With r²SCAN+SOC, we obtain for TaTi<sub>3</sub>C<sub>4</sub> in Pm-3m, #221 a formation energy of -1.0 eV per atom.